Computed values

Compound; Case; Method; Remark; C_Q (e²qQ/h) of ⁶⁷Zn [MHz]; η (EFG)
InGaZnO4 with an amorphous structure; "Zn atom (bonded to 5 O; 3.51 Å from the defect) at an O vacancy (charge +2; the missing O was bonded to 1 In, 2 Ga and 1 Zn; nearest metals Ga at 2.3 Å, In at 2.4 Å, Ga at 2.5 Å, Ga at 2.8 Å and Zn at 2.9 Å)"; DFT-r2SCAN; "such values missed their lab check; a learned potential made the glass; the sign means little, as η is near 1"; 19.7; 0.90